Simulation summary

r2SCAN with HSE06 band edges run on orthorhombic HfO2 (Pca21), iron interstitial (Fe(i)) (remark: a lower state may be missing; less sure for a partly filled d or f shell; the host's gap may be too narrow) finished: (+4/+3) thermodynamic transition level above the valence band edge = 1.16 eV, (+4/+3) thermodynamic transition level below the conduction band edge = 4.92 eV, (+3/+2) thermodynamic transition level above the valence band edge = 2.17 eV, (+3/+2) thermodynamic transition level below the conduction band edge = 3.91 eV, (+2/+1) thermodynamic transition level above the valence band edge = 3.21 eV, (+2/+1) thermodynamic transition level below the conduction band edge = 2.87 eV